{"compound": "Ca₃Hg₃AsP₂", "space_group": "#189", "method": "PBE+D3(BJ)", "D(E) averaged from about 0.4 eV below to about 0.4 eV above EF [states/eV per atom]": 0.396}
{"compound": "IrRh₄Al₅ intermetallic", "space_group": "#83", "system": "Ga_Al (next to 8 Rh), substituted fraction x = 1/15", "method": "DFT (PBE)", "remark": "doubtful", "D(E) averaged from about 0.4 eV below to about 0.4 eV above EF [states/eV per atom]": 0.282}